First-principles data

CsMn$_{2}$P$_{2}$ [I4/mmm] / DFT (LDA) / net moment: 0.7 μB per atom
Ru3Co [P-6m2] / DFT-PBEsol (remark: doubtful) / net moment: 0.0 μB per atom
Cr2SiO5 [Cmc21] / DFT (r2SCAN) / net moment: 0.8 μB per atom
Co$_{2}$PtPd [Pmmm] / LAK / net moment: 1.2 μB per atom
BaSrCoNiO$_{5}$ [Pmmm] / DFT-PBE / net moment: 0.5 μB per atom
KTiOTe [Pmm2], (010) in-plane biaxial strain of -2% / DFT-PBE / net moment: 0.3 μB per atom
Fe$_{3}$Ir$_{4}$In [Pmmm] / DFT (LDA) / net moment: 1.4 μB per atom
VSnS$_{2}$Se$_{2}$ [P3m1], (0001) in-plane biaxial strain of -1.6% / PBE+D3(BJ) / net moment: 0.2 μB per atom